Calculated properties

Compound, Space group, Theory, States at the Fermi level per eV per atom of its element (Rh 4d), States at the Fermi level per eV per atom of its element (Pd 4d), States at the Fermi level per eV per atom of its element (Pt 5d)
tetragonal RhPd9Pt2, P4/mmm, r2SCAN, 1.79, 1.24, 1.47